DFT results

Formula, Space group, System, Theory, Remark, Result
Ta2Nb2CN, P3m1, +1% biaxial strain in the (0001) plane, r²SCAN+SOC, -, electronic DOS in a window of about ±0.2 eV centered on the Fermi energy 0.377 states/eV per atom; E(ε) − E(0) 3.835 meV/atom; mean in-plane stress (negative in compression) 4.491 GPa
Bi2Eu3, P-3m1, -, SevenNet-0 (machine-learned potential), -, average volume per atom 38.4 Å^3/atom
Ag2Al3Sc, P6/mmm, -, HSE03, -, average volume per atom 18.0 Å^3/atom
Se6VZr2, P-31m, -, DFT (LDA), doubtful: it includes the strain energy of another functional's geometry, formation energy per atom -1.05 eV atom⁻¹
Al5CuRu4, P-6m2, -, MACE-MPA-0 (machine-learned potential), -, Voigt–Reuss–Hill shear modulus 73.86 GPa; isotropic Young's modulus in the Voigt–Reuss–Hill (VRH) scheme 191.4 GPa; elastic modulus C11 237.7 GPa; elastic modulus C12 84.12 GPa; elastic modulus C13 130.0 GPa; elastic modulus C33 255.4 GPa
AgLaTe2, R-3m, -, DFT-PBEsol, -, Debye characteristic temperature from elastic data 146.5 K
MoReSi, P-62m, -, DFT-HSE06, doubtful: it includes the strain energy of another functional's geometry, formation energy per atom -0.22 eV atom⁻¹
ordered Hf0.5Ti1.5Cu, P4mm, -, DFT-r2SCAN, -, lattice parameter a 3.005 Å; unit-cell parameter c 10.64 Å; mass density 7.760 g/cm³; nearest-neighbor distance averaged over all atoms 2.704 Å